First-principles data

r2SCAN+rVV10 run on He/1H-MoTe2 (one He atom, free-standing monolayer, one top-side V_Te), at the top of the permeation barrier finished: out-of-plane height above the sheet mid-plane = -1.05 Å, lateral separation from the defect centre = 2.05 Å, partial charge on He (Bader) = -0.13 e, minimum He(guest)–Mo(sheet) distance = 2.39 Å, minimum He(guest)–Te(sheet) distance = 2.37 Å, average in-plane outward relaxation of the nearest Mo atoms away from the guest = 0.20 Å
r2SCAN+rVV10 run on one Sr atom on suspended single-layer 1H-WS2 with one O substituting for S on the upper side, adsorbed from above (remark: this method missed its lab check) finished: out-of-plane position relative to the sheet center plane = 3.30 Å
r2SCAN+rVV10 run on one He atom on free-standing monolayer 1H-MoSe2 with O in place of one Se of the upper face, at the transition state for passing through finished: out-of-plane height above the sheet mid-plane = -0.66 Å, lateral separation from the defect centre = 1.74 Å, partial charge on He (Bader) = -0.11 e, minimum He(guest)–Mo(sheet) distance = 1.87 Å, hole enlargement (displacement away from the guest in the sheet plane, averaged over the nearest atoms) = 0.12 Å, maximal single-atom displacement in the host sheet = 0.27 Å
r2SCAN+rVV10 run on single Zr atom on Se-deficient freestanding monolayer InSe, one Se atom removed from the top surface, at the transition state for crossing the sheet finished: out-of-plane position relative to the sheet center plane = 2.73 Å, atoms-in-molecules (AIM) charge on Zr = 1.35 e, Hirshfeld magnetic moment of Zr = 0.00 μB, total magnetization = 0.0 μB, r_min(Zr–Se) = 2.73 Å, r_min(Zr–In) = 2.75 Å
r2SCAN+rVV10 run on one V atom on free-standing monolayer GaSe with one Se vacancy in the upper face, where it lands from below (remark: this method missed its lab check) finished: out-of-plane position relative to the sheet center plane = -3.82 Å